Calculations on the niobium titanium carbide Nb$_2$TiC$_3$ (space group C2/m) with PBEsol yield a V/N of 10.7 A^3/atom. With r2SCAN+rVV10, we obtain for a sheet of SnBiSbTe4 (space group P2/m) (2 layers) an average electron effective mass of 0.11 m0. With HSE06, we obtain for a thin film exposing the (001) face of Fe-Ni compound FeNi$_2$ (ca. 9 Å thick, outermost iron exchanged for cobalt) an average DOS within approximately ±0.2 eV of the Fermi level of 0.227 states/eV per atom, a spin polarization P close to the Fermi level of -17.30 % and a maximum spin magnetic moment on a single atom of 3.334 μ_B. Calculations on the magnesium rhodium carbide Mg$_2$Rh$_6$C (space group Fm$\bar{3}$m) with PBEsol yield a Poisson's ratio (Voigt–Reuss–Hill average) of 0.298, a polycrystalline P-wave velocity of 6.107 km/s, a v$_t$ (polycrystal) of 3.277 km/s and a θ$_D$ from the mean sound velocity of 459.7 K. With r2SCAN, we obtain for a neutral I vacancy (site 1 of 3) in Na4LiI5 (space group Immm) (50-atom cell) a total spin magnetic moment of the cell of 1 μ_B and a maximum spin magnetic moment on a single atom of 0.037 μ_B. Calculations on the (001) surface of Fe-Pt-Ga compound FePt$_3$Ga (space group C2/c) (film 8.7 angstroms in thickness) with HSE06 yield a magnetic moment per atom of 0.82 μ_B/atom. Calculations on NiPSe$_3$ (space group R$\bar{3}$) with rev-vdW-DF2 (remark: not the ground state) yield a magnetic moment per atom of 0.17 μ_B/atom. With PBEsol, we obtain for V$_{Se}^{0}$ in titanium platinum selenide Ti$_3$PtSe$_6$ (space group R$\bar{3}$) (30-site supercell) an average DOS within approximately ±0.4 eV of the Fermi level of 0.568 states/eV per atom. With r2SCAN+D3(BJ), we obtain for the hafnium iridium boride HfIr$_3$B$_4$ (space group P6$_3$/m) an average DOS within approximately ±0.4 eV of the Fermi level of 0.245 states/eV per atom. With PBEsol, we obtain for the scandium silver rhodium germanide Sc$_3$Ag$_2$RhGe$_3$ (space group Amm2) (remark: doubtful: the cell and its end members may not have kept one structure) an enthalpy of mixing ΔH$_{mix}$ from the P$\bar{6}$2m end members ScRhGe and ScAgGe of 24.77 meV atom⁻¹. Calculations on the (001) surface of Rh-Cu-Al compound Rh$_5$CuAl$_6$ (space group Immm) (film 6.4 angstroms in thickness) with HSE06 (remark: doubtful) yield an average DOS within approximately ±0.2 eV of the Fermi level of 0.241 states/eV per atom. With r2SCAN+SOC, we obtain for W$_{Ta}$ in TaNbSi$_3$C$_5$ (space group P3m1) (site fraction 1/4) an average DOS within approximately ±0.4 eV of the Fermi level of 0.319 states/eV per atom. Calculations on Cu$_{Zn}^{0}$ (next to 7 Cu and 1 Ni) in Ni-Cu-Zn compound NiCu$_2$Zn$_3$ (space group P$\bar{3}$m1) (36-site supercell) with r2SCAN-L yield an average DOS within approximately ±0.4 eV of the Fermi level of 0.356 states/eV per atom. With HISS, we obtain for the barium holmium palladium oxide BaHo$_2$PdO$_5$ (space group P4/mbm) a calculated band gap of 5.04 eV. Calculations on F substituting for O (next to 2 Cu) in Ba2CuO3 (space group Immm) (1 in 15) with LDA yield an average DOS within approximately ±0.4 eV of the Fermi level of 0.108 states/eV per atom. With evGW0@r2SCAN, we obtain for Bi$_{Sb}$ (next to 4 Al) in InAl$_3$P$_2$Sb$_2$ (space group R3m) (site fraction 1/8) a calculated maximum gap around the Fermi energy of 1.190 eV and a calculated electronic gap between occupied and empty levels of 1.190 eV. Calculations on Pb$_{Al}$ (site 5 of 5) in Ag-Al compound Ag$_3$Al$_5$ (space group P4mm) (site fraction 1/20) with LDA (remark: doubtful: it includes the strain energy of another functional's geometry) yield an energy of substitution of 1.44 eV. With HSE12, we obtain for the cobalt nickel silicide Co$_3$NiSi$_8$ (space group P4/mmm) an average DOS within approximately ±0.4 eV of the Fermi level of 0.198 states/eV per atom. Calculations on the (110) surface of Mn-Co-Al compound Mn$_2$CoAl (space group P4mm) (film 4.0 angstroms in thickness) with PBEsol (remark: doubtful) yield an average DOS within approximately ±0.2 eV of the Fermi level of 0.960 states/eV per atom, a spin polarization P close to the Fermi level of 18.48 % and a maximum spin magnetic moment on a single atom of 2.663 μ_B. With r2SCAN, we obtain for Te$_{Zn}^{0}$ (site 6 of 7) in CdZn$_7$SeTe$_7$ (space group P1) (vs. pure elements, 32 atoms/cell) an E$_{form}$ of 2.99 eV. With HSE06, we obtain for V$_{Ta}^{0}$ in barium calcium tantalum oxide BaCaTa$_2$O$_6$ (space group P4/mmm) (40-site supercell) an average DOS within approximately ±0.4 eV of the Fermi level of 0.107 states/eV per atom. With r2SCAN, we obtain for the Ta-In compound Ta$_3$In (space group Pm$\bar{3}$n) a crystallographic density D$_x$ of 14.68 g/cm3, an average nearest-neighbour interatomic distance of 2.727 angstrom, a cell length a of 5.299 angstrom and an average nearest-neighbor distance around In (CN = 12) of 2.962 angstrom. With PET-OMat-S (machine-learned potential), we obtain for a neutral Zn-on-Cu antisite (next to 10 Cu and 2 Zn) in Cu7Zn (space group Fm-3m) (32-atom cell, Cu-rich) an E$_{form}$ of 0.11 eV. With HISS, we obtain for the (010) surface of lithium oxide LiO$_3$ (space group Imm2) (film 7.5 angstroms in thickness) a calculated band gap of 0.00 eV. Calculations on triclinic CuWO$_4$ with OFR2 (remark: not the ground state) yield a magnetic moment per atom of 0.17 μ_B/atom. Calculations on As$_{Ge}$ in β-MoGe$_2$ (space group I4/mmm) (site fraction 1/18) with GAM (remark: doubtful: it includes the strain energy of another functional's geometry) yield an energy of substitution of 0.70 eV. With rev-vdW-DF2, we obtain for V$_{Sb}^{0}$ (8-fold site) in gold antimonide Au$_7$Sb$_3$ (space group P$\bar{1}$) (30-atom host supercell, Au-rich regime) (remark: doubtful: it includes the strain energy of another functional's geometry) an E$_{form}$ of 0.94 eV. Calculations on Cd$_{Ga}$ in alpha-Ga$_2$O$_3$ (site fraction 1/28) with LDA yield a total spin magnetic moment of the cell of 0.999 μ_B and a maximum spin magnetic moment on a single atom of 0.101 μ_B. Calculations on Cu$_{i}^{0}$ in vanadium fluoride VF$_3$ (space group Pm$\bar{3}$m) (32-site supercell) with PBEsol yield an average DOS within approximately ±0.4 eV of the Fermi level of 0.567 states/eV per atom, a spin polarization P close to the Fermi level of 99.98 %, a total spin magnetic moment of the cell of 17 μ_B and a maximum spin magnetic moment on a single atom of 1.687 μ_B. Calculations on the (10$\bar{1}$0) surface of scandium zirconium nitride ScZrN$_2$ (space group R$\bar{3}$m) (film 9.2 angstroms in thickness) with HSE06 yield a vacuum work function of 4.01 eV. With r2SCAN+rVV10, we obtain for the (001) surface of Ti5Co6Ni (space group Immm) (5.9 Å film) a vacuum work function of 4.55 eV. With r2SCAN, we obtain for the (001) surface of Ta-Au compound Ta$_3$Au$_2$ (space group I4/mmm) (film 15.2 angstroms in thickness) an average DOS within approximately ±0.2 eV of the Fermi level of 0.724 states/eV per atom.